According to DFT-PBEsol, monoclinic Sc3YB2N6 (#8) ((100)-plane biaxial strain: -2%) has a lattice parameter along the a axis of 12.30 Å, a cell length b of 3.562 Å, a unit cell dimension c of 7.871 Å, a crystallographic density D_x of 3.239 g/cm3, a mean nearest-neighbour distance of 1.679 Å and a d_min(B–first shell) of 1.323 Å.
According to DFT-PBEsol, orthorhombic indium fluoride (#62) (in the BiF3 lattice) (remark: doubtful) has a hole effective mass m_h* harmonically averaged over directions of 2.992 m_0.
At the DFT-PBEsol level, rhombohedral CdZnSe2 (#160) shows a volume of 25.2 A^3/atom.
At the PET-OMat-S (machine-learned potential) level, trigonal MnNbSb2 (#164) shows an isotropic shear modulus μ (Hill approximation) of 50.49 GPa, a Young's modulus (Voigt–Reuss–Hill average) of 127.0 GPa, an elastic constant C11 of 119.5 GPa, an elastic constant C12 of 57.22 GPa, an elastic constant C13 of 74.41 GPa and an elastic constant C33 of 144.1 GPa.